Calculated properties

Crystal; System; Theory; Intrinsic atomic orbital partial charge on the central silicon atom [e]; Leaving-silicon IAO charge [e]
second intermediate in the aqueous cleavage of the Si-Si bond of Si(SiH3)F2-SiH3 (a cluster model of silicon) by HF with acetic acid; "3 further explicit waters, etchant at 1 mol/L, its parts already together, associative path; at this point: with the bond broken and a new group on the center"; ωB97M-V/SMD//B3LYP-D4; 1.66; -0.24
intermediate in the aqueous cleavage of the Si-Si bond of SiH(OH)2-SiH3 (a cluster model of silicon) by water; "3 further explicit waters, in pure water, direct path with no adduct; at this point: with the bond broken and a new group on the center"; ωB97M-V/SMD//B3LYP-D4; 1.69; -0.26